Calculated properties

Formula	Space group	Functional	Remark	ΔEf [eV per atom]
NbRe	Cmmm, orthorhombic	mBEEF	-	-0.2
LiPS	P2₁/m, monoclinic	rev-vdW-DF2	-	-0.7
MnCo₂Cu₄Pt	Fmm2, orthorhombic	DFT (PBEsol)	-	0.1
Ca3Ga4Sn2	C2/m	PET-OMat-S (machine-learned potential)	-	-0.5
La₂Sb₄O₈BrCl	I4/mmm, tetragonal	DFT (PBEsol)	-	-2.1
Hf4TiMo	Amm2	WC	doubtful: it includes the strain energy of another functional's geometry	0.0
carbon diselenide	Pnma, orthorhombic	DFT-LDA	-	0.9
Sn3Pt2S10	P-3m1	r2SCAN meta-GGA	doubtful: it includes the strain energy of another functional's geometry	-0.5